DFT results

With DFT-LDA, we obtain for the (11-20) surface of Ga<sub>5</sub>NP<sub>3</sub>As in R3m (5.6 Å thick film) (remark: doubtful: it includes the strain energy of another functional's geometry) a surface formation energy of 0.86 J/m2. Calculations on the (001) surface of IrTaSi in Pnma (7.3 Å thick film) with DFT-LDA (remark: doubtful: it includes the strain energy of another functional's geometry) yield a surface formation energy of 3.16 J/m2.